DFT-r2SCAN run on Ta3Mo13 [Amm2], Sc substituting for Ta (site 1 of 2), 1 in 6 finished: unit-cell edge length a = 8.984 angstrom, unit cell dimension b = 6.360 angstrom, c-axis lattice parameter = 8.988 angstrom, doped-site bond distance d_avg, averaged over the 8 nearest neighbours = 2.791 angstrom, volume change per atom = 0.218 %